First-principles data

## NbP2O7 in P2_1
r2SCAN shifted to the HSE06 gap results
refractive index (589 nm, 35° from c): 1.78
b-axis refractive index at 589 nm: 2.02
real part of the refractive index at 589 nm with the electric field 18° off the a axis: 2.17

## Li8PtO6 in R-3
r2SCAN results
band gap pressure coefficient: 24.8 meV/GPa
calculated band gap volume deformation potential: -2.67 eV
calculated dE_g^dir/d ln V: -2.67 eV
bulk modulus of elasticity: 108 GPa

## CaMg11Pd in C2/m
r2SCAN results
imaginary part of the dielectric constant due to interband transitions at 3 eV: 5.0
imaginary part of the dielectric constant due to interband transitions at 5 eV: 1.6

## GdSb3O9 in P21/m
HSE06 results
calculated band-gap energy: 3.34 eV

## Tl2InSbBr6 in R3
r2SCAN+rVV10 results
energy offset between the first and second valence bands: 0.97 eV

## Mn2Pt9Ga in P4/mmm
r2SCAN results
Mn local moment: 4.06 μ_B

## MoRu3 in Imm2
r2SCAN results
remark: metallic, and in good metals electrons carry most of the heat
bulk/shear modulus ratio: 1.86
longitudinal wave speed c_L: 6.80 km s⁻¹
shear-wave speed c_s: 3.80 km s⁻¹
average sound velocity: 4.23 km s⁻¹
T_Debye: 523 K
minimum lattice thermal conductivity: 1.4 W m-1 K-1

## MgHBr in Pbca
r2SCAN+rVV10 results
electron effective mass parallel to the layers: 0.47 m0
electron DOS effective mass: 1.4 m0
effective density of states in the conduction band at 300 K: 4.1e+19 cm⁻³
gap to the next-higher conduction band: 0.32 eV
hole effective mass m_h*: 1.7 m0
in-plane hole effective mass: 1.3 m0

## Pd5Pt5Zn2 in C2/m
r2SCAN results
calculated band-gap energy: 0.00 eV

## K4Pu3TiSe8 in R-3m
r2SCAN+rVV10 results
enthalpy of formation: -1.71 eV/atom

## BaCmCl5 in C2/c
r2SCAN+rVV10 results
cell volume per atom: 26.0 Å3/atom

## Ba4Sn9Bi3 in P6_3/mmc
r2SCAN results
number of 6s electrons per bismuth atom in filled states: 1.9
centroid of the occupied Bi 6s PDOS (E_F = 0): -10.78 eV
number of 6p electrons per bismuth atom in filled states: 3.5
centroid of the occupied Bi 6p PDOS (E_F = 0): -2.36 eV

## ordered Ba0.5Ca0.5Pt4B in P6/mmm
r2SCAN results
imaginary part of the dielectric constant due to interband transitions at 0.5 eV: 36
imaginary part of the dielectric constant due to interband transitions at 0.75 eV: 35
imaginary part of the dielectric constant due to interband transitions at 1 eV: 34
imaginary part of the dielectric constant due to interband transitions at 1.25 eV: 32
imaginary part of the dielectric constant due to interband transitions at 1.5 eV: 33
imaginary part of the dielectric constant due to interband transitions at 2 eV: 21

## Cs4U3Mo3O20 in P1
r2SCAN results
number of 5p electrons per cesium atom in filled states: 5.9
occupied Cs 5p band centre relative to the VBM: -6.28 eV
number of 6d electrons per uranium atom in filled states: 1.7
occupied U 6d band centre relative to the VBM: -3.28 eV
number of 5f electrons per uranium atom in filled states: 2.6
occupied U 5f band centre relative to the VBM: -1.76 eV

## Ta4NiSi in I422
r2SCAN results
K_0: 232 GPa

## SrBiBS4 in P21/m
r2SCAN results
mean Bader basin volume V_Bader of Sr: 19.2 Å3
mean Bader basin volume V_Bader of Bi: 21.1 Å3
mean Bader basin volume V_Bader of B: 3.7 Å3
mean Bader basin volume V_Bader of S: 27.4 Å3

## La4Ni2C5 in Pmm2
r2SCAN results
lightness (L*): 70
a* (CIELAB colour): -1
CIE 1976 b* coordinate: 1
C*_ab: 2

## Sc5TiIn2 in Amm2
r2SCAN results
density of states at the Fermi level: 0.44 per eV per atom

## orthorhombic TaNi3
r2SCAN results
Ni–Ni nearest-neighbor distance: 2.49 Å
Ta–Ni nearest-neighbor distance: 2.53 Å

## Y4SbP2 in Cmcm
r2SCAN+rVV10 results
mean Bader basin volume V_Bader of Y: 18.2 Å3
mean Bader basin volume V_Bader of Sb: 44.0 Å3
mean Bader basin volume V_Bader of P: 31.9 Å3

## Sr9Ni7O21 in R-3c
HSE06 results
calculated direct band gap: 2.68 eV

## Rb2TbSbTe4 in P2/m
r2SCAN+rVV10 results
electron DOS effective mass: 0.32 m0
effective density of states in the conduction band at 300 K: 4.5e+18 cm⁻³
gap to the next-higher conduction band: 0.62 eV
hole effective mass m_h*: 0.83 m0
hole density-of-states effective mass: 2.4 m0
N_V (300 K): 9.3e+19 cm⁻³

## Li2AuCd2 in C2/m
r2SCAN results
mean Bader basin volume V_Bader of Li: 3.9 Å3
mean Bader basin volume V_Bader of Au: 30.5 Å3
mean Bader basin volume V_Bader of Cd: 25.1 Å3

## LaAgSbH in P4/nmm
r2SCAN results
La–H nearest-neighbor distance: 2.52 Å
Ag–Sb nearest-neighbor distance: 2.86 Å